MgPSSe₂ (space group C2/m) was studied in r²SCAN+rVV10, where its magnetic moment per atom equals 0.00 μB per atom.
Within r2SCAN meta-GGA, FeO₆TaTi (space group P4₂nm) is found to have a magnetic moment per atom of 0.00 μB per atom.
Within r²SCAN+rVV10, Ag₁₆Hg₇Se₃₂Sn₈Ta (space group Cm) is found to have a magnetic moment per atom of 0.00 μB per atom.
La₃S₆Sb (space group P2₁) was studied in r²SCAN+rVV10, where its magnetic moment per atom equals 0.00 μB per atom.
Within HSE06 hybrid DFT, NaB3 (space group P4/mbm) is found to have a magnetic moment per atom of 0.00 μB per atom.
Within r²SCAN+rVV10, BaHgS2 (space group Pmc21) is found to have a magnetic moment per atom of 0.00 μB per atom.
Within r2SCAN meta-GGA, IrMo₁₂O₄₈Sc₇ (space group P1) is found to have a magnetic moment per atom of 0.00 μB per atom.
Cu₃Ga₂Pd₃ (space group P4̄m2) was studied in r2SCAN meta-GGA, where its magnetic moment per atom equals 0.00 μB per atom.
Within r2SCAN meta-GGA, AuInNb₆ (space group P4/mmm) is found to have a magnetic moment per atom of 0.00 μB per atom.
CoMn₃P₄ (space group Pm) was studied in r2SCAN meta-GGA, where its magnetic moment per atom equals 0.00 μB per atom.
Pd₂ZnZr (space group Pmmn) was studied in r2SCAN meta-GGA, where its magnetic moment per atom equals 0.00 μB per atom.
Within r2SCAN meta-GGA, Ti4N3 (space group C2/m) is found to have a magnetic moment per atom of 0.00 μB per atom.